First-principles data

## wurtzite AlN in P63mc, C on N's site next to Zn on Al's site, charge -1, spin 1/2, about C3v symmetry, nucleus: Al with 4 N at 1.89 to 1.93 Å, 2.86 Å from the atom with the most spin
PBEsol on HSE06 geometries results
quadrupole coupling constant CQ(²⁷Al): 3.94 MHz
atomic spin population (Voronoi partitioning): 0.006 electrons